[r2SCAN+rVV10] bare Ru(0001) surface, surface Ru atom (bonded to H and 9 Ru; level with the adsorbate-free surface's top heavy atom; one of 2 alike) beside the adsorbed product of the step BH3 → BH2* + H*, surface coverage 0.99 nm⁻² (remark: the product may have lower forms): Ru–H bond length = 1.94 angstrom, min. Ru-Ru bond distance = 2.58 angstrom, longest Ru–Ru bond = 2.73 angstrom